[AM05] MgPb3S3Se (P1), neutral Pb vacancy (site 1 of 3), 32-atom cell, from the pure elements (remark: doubtful: it includes the strain energy of another functional's geometry): formation enthalpy = 2.34 eV
[HSE06] hexagonal SrAuAg(11-20) slab (P-6m2, no. 187), film thickness 7.1 Å (remark: doubtful): E_vac − EF = 3.37 eV
[HISS] monoclinic Ca3Pd4Sn2(010) slab (C2/m, no. 12), film thickness 4.5 Å: theoretical E_gap = 0.00 eV
[r2SCAN] tetragonal BaAg2InSe4(100) slab (I-42m, no. 121), film thickness 3.6 Å: average nearest-neighbor distance = 2.583 Å, vertical distance between the film's topmost and bottommost nuclei = 2.638 Å, shortest interatomic contact = 2.468 Å
[HSE06] trigonal ordered Hf2BiSb0.5P0.5 (P-3m1, no. 164): density of electronic states g(E) within roughly 0.4 eV on either side of the Fermi level = 0.239 states/eV per atom
[HSE06] tetragonal YPd9In2 (P4/mmm, no. 123), neutral O_i center, 24-atom supercell, elemental reference states (remark: doubtful: it includes the strain energy of another functional's geometry): formation enthalpy = -0.29 eV
[PBEsol] Hf2ZrCo9 (C2/m), neutral Co vacancy (site 3 of 3), 36-atom cell (remark: doubtful): net μ_spin per cell = 22.24 Bohr magnetons
[v2-sregTM] tetragonal RhPt2Al3(110) slab (P4/mmm, no. 123), film thickness 4.1 Å: density of electronic states g(E) within roughly 0.2 eV on either side of the Fermi level = 0.581 states/eV per atom
[r2SCAN+SOC] tetragonal YbGa2Al2 (I4/mmm, no. 139), neutral Vac_Ga center, supercell of 25 atoms: density of electronic states g(E) within roughly 0.4 eV on either side of the Fermi level = 1.890 states/eV per atom
[HSE06] trigonal In2Ga2N3As(11-20) slab (P3m1, no. 156), film thickness 5.3 Å: valence band maximum below the vacuum level = 5.49 eV
[r2SCAN] monoclinic Zr3Ir2NiZnAl2 (Cm, no. 8), Hf_Zr center (site 1 of 2), site fraction 1/9: density of electronic states g(E) within roughly 0.4 eV on either side of the Fermi level = 0.541 states/eV per atom
[MS0] tetragonal strontium orthostannate (Sr2SnO4) (P42/ncm, no. 138), Na_Sn center, site fraction 1/4: net μ_spin per cell = 3 Bohr magnetons, maximum local spin moment = 0.651 Bohr magnetons